Calculated properties

At the r2SCAN+SOC level, Zn₃Zr (0001) (space group P6₃/mmc) (10.8 Å film) shows a surface energy of 1.57 J/m2.
According to HSEsol, the (010) surface of Sr2HgAsSb (space group Cmc21) (16.7 Å film) (remark: doubtful: it includes the strain energy of another functional's geometry) has a surface energy of 0.69 J/m2.
According to DFT (r2SCAN), MgPbSSe (112̄0) (space group P6̄m2) (8.0 Å film) has a surface energy of 0.25 J/m2.
According to r2SCAN+rVV10, Br₂CaH₂O₂Pb (010) (space group Cm) (9.7 Å film) (remark: doubtful: it includes the strain energy of another functional's geometry) has a surface energy of 0.57 J/m2.
According to PBEsol+SOC, PtU (001) (space group Cmcm) (6.0 Å film) (remark: doubtful) has a surface energy of 1.70 J/m2.
According to PBEsol+SOC, CoIr₃ (112̄0) (space group R3̄m) (6.7 Å film) has a surface energy of 3.14 J/m2.
According to PET-MAD-S 1.6 (machine-learned potential), Ba₂In₄IrPd (110) (space group Amm2) (9.8 Å film) has a surface energy of 0.95 J/m2.
At the r2SCAN+D3(BJ)-ATM+SOC level, the (110) surface of Ta3VW4 (space group P4/mmm) (9.0 Å film) (remark: doubtful: it includes the strain energy of another functional's geometry) shows a surface energy of 3.34 J/m2.
According to DFT (PBEsol), the (100) surface of MnPdNiGa (space group I-4m2) (7.6 Å film) has a surface energy of 1.90 J/m2.
According to DFT (PBEsol), PdZn₅ (101̄0) (space group P6̄2m) (16.3 Å film) has a surface energy of 1.06 J/m2.
According to hybrid DFT (HSE06), Ba₂GaPt (112̄0) (space group R3m) (4.5 Å film) (remark: doubtful: it includes the strain energy of another functional's geometry) has a surface energy of 0.42 J/m2.
According to PET-OMat-S (machine-learned potential), Ni₅Pd₄ (100) (space group I4/mmm) (7.8 Å film) has a surface energy of 1.87 J/m2.
At the DFT (PBEsol) level, the (10-10) surface of Pd3Ni3Ge2Si (space group P-62m) (16.1 Å film) shows a surface energy of 1.72 J/m2.
At the DFT (r2SCAN) level, Ge₂Hf₂Ti (101) (space group P4/mbm) (9.8 Å film) shows a surface energy of 2.24 J/m2.
At the DFT (r2SCAN) level, BaCuMg (101) (space group P4/nmm) (7.8 Å film) shows a surface energy of 0.61 J/m2.
According to hybrid DFT (HSE06), AgGaS₃Zn (010) (space group Cm) (9.5 Å film) has a surface energy of 0.35 J/m2.